Task: estimate the PBEsol+DMFT result for a Pt2Ni(001) slab [I41/amd] (thickness t = 11.4 Å).
Answer: maximum dynamically screened moment of a d shell in the paramagnetic state 0.612 Bohr magnetons, maximum instantaneous local moment of a d shell 1.078 Bohr magnetons and quasi-particle mass in units of the bare band mass 1.597